Simulation summary

At the r²SCAN+rVV10 level, the reaction Si-O + H2O → Si-OH + H-O of one molecule with one Si-O bond in MgSiO3 in the amorphous state (at one 1.61 Å bond picked as typical, with the attacked Si bonded to 4 O, and the leaving O to 1 Si and 3 Mg at angles of 82°, 99° and 113° to the bond, at the transition state) (remark: a learned potential made the glass; other bonds change too; the attacked bond doesn't fully break) shows an imaginary frequency (rest of the glass fixed) of 533 cm-1, a r(Si_attacked–O_leaving) of 1.72 Å, a Si···O separation of the attacked centre and the guest molecule's O of 2.12 Å, an O–H distance (O from the molecule, H the transferred atom) of 1.37 Å and a distance between the leaving O and the transferred H of 1.11 Å.
At the PBE0-D3(BJ)//ωB97X-D3(BJ) level, the gas-phase dissociation IrCp(CO)(NCMe) → IrCp(NCMe) + CO (NCMe: acetonitrile) (remark: not checked against measurements) shows a bond dissociation energy D_0 of 2.94 eV.
At the ωB97M-V//ωB97X-D3(BJ) level, the gas-phase dissociation SiMe2(NMe2)2⁺ → SiMe(NMe2)2⁺ + CH3 (remark: not checked against measurements) shows an energy change on dissociation at 0 K of 1.70 eV.
According to r²SCAN+rVV10, Si(nPr)(OMe)3 adsorbed on bare TiN(100) (coverage 0.56 per nm², intact) has a min. d(O–Ti), adsorbate O to surface Ti of 2.07 Å, a min. d(Si–N), adsorbate Si to surface N of 1.78 Å, a largest change in Si-O bond length on adsorption of 0.203 Å and a largest change in Si-C bond length on adsorption of 0.045 Å.
At the rev-vdW-DF2 level, SiICH2CHCH2* dissociation to SiCH2CHCH2* + I* on Si-terminated PtSi(011) (cell axes ordered b < a < c) shows a d(Si–I) at the transition state for the bond being cleaved of 3.04 Å, a magnitude of the TS imaginary frequency with the slab atoms held fixed of 53 cm-1, a q_Bader(ads) at the TS of -0.88 e and a ZPE difference between transition state and initial state of -0.03 eV.
According to optB88-vdW//rev-vdW-DF2, the surface reaction TiI4(ads) + SiH3(ads) → TiI3(ads) + SiH3I(ads) on Si-terminated C54 TiSi2(111) (remark: this method puts whole depositions too far uphill; a pose with a barely broken bond is lower) has a reaction energy with each species adsorbed separately of 0.02 eV.
At the rev-vdW-DF2//r²SCAN+rVV10 level, the reaction O-H* + HfCp2Me2 → O-Hf(C5H5)2Me* + CH4 (HfCp2Me2 = bis(cyclopentadienyl)dimethylhafnium) at a full inhibitor layer of acetic acid (bound by AcOH + OH* → C2H3O2* + H2O; 3.4 per nm²) on amorphous SiO2 with 4.1×10¹⁴ OH/cm² (1.45 nm² cell) (remark: not checked against measurements; a spectator ligand has slipped on or left its metal; one patch of a glass that a learned potential made; the slab has a lower form) shows a reaction energy with the products still adsorbed, referenced to the separated reactants of -0.56 eV and an overall energy change of reaction from isolated reactants to isolated products of -0.42 eV.
At the LAK on r²SCAN geometries level, a Ga atom (neighbours O at 1.79, 1.82, 1.85 and 1.89 Å; nearest metal Ga at 3.08 Å; 3.15 Å from the defect) at interstitial H (charge 0; as H on metal; nearest metals Zn at 1.8 Å, Ga at 2.4 Å, Ga at 2.6 Å, Ga at 3.1 Å and Ga at 3.3 Å) in non-crystalline In–Ga–Zn oxide with [In]:[Ga]:[Zn] = 1:3:2 (remark: a learned potential made the glass; this form is never the stable one in HSE06) shows a s-orbital spin population in the atom's PAW sphere of -0.002 electrons, a p-orbital spin population in the atom's PAW sphere of -0.002 electrons and a l = 2 spin population in the atom's PAW augmentation sphere of 0.002 electrons.